Calculated properties

| Formula | Space group | Theory | Result | expt. |
|---|---|---|---|---|
| TiNbB4 | P6/mmm | r²SCAN | r2SCAN plasma frequency 6.52 eV; ρ(300 K) for 8 nm × 8 nm wire from r2SCAN 16.6 μΩ-cm; phonon contribution to the resistivity at 77 K (Ziman formula, r2SCAN meta-GGA) 0.29 μΩ-cm; electron transport lifetime τtr at 300 K (Drude model, r2SCAN) 17.7 fs; phonon-limited (1/ρ)(dρ/dT) at T = 300 K from r2SCAN 0.506 % per K; ρ_max/ρ_min over crystal directions in r2SCAN 1.06 | - |
| Sc2S3 (scandium(III) sulfide) | P6_3/m | HSE | calculated band gap 2.02 eV | Sc2S3 (Fddd): band gap = 2.8 eV |